Task: estimate the DFT-PBEsol result for ordered Sn0.5Si0.5C (No. 160).
Answer: electronic DOS in a window of about ±0.4 eV centered on the Fermi energy 0.118 states/eV per atom

Q: What does DFT-PBEsol give for Pd_Fe⁰ in FeMnNi3Pd3 (No. 99) (32-atom cell)?
A: The electronic DOS in a window of about ±0.4 eV centered on the Fermi energy is 0.922 states/eV per atom, the spin polarization P close to the Fermi level is -27.09 %, the M_tot per cell is 34.87 μB and the maximum local spin moment is 3.771 μB.

Q: What does DFT-HSE06 give for Nb2WMo (P4/mmm)?
A: The electronic DOS in a window of about ±0.2 eV centered on the Fermi energy is 0.528 states/eV per atom and the mean Fermi speed is 8.345 10⁵ m/s.

Task: estimate the DFT-PBEsol result for dihafnium sulfide (No. 194).
Answer: cell volume per atom 18.9 A^3/atom